DFT results

Ca2YOsO6 (P2_1/c, monoclinic)
functional: r2SCAN meta-GGA
net spin moment: 0.00 μ_B/atom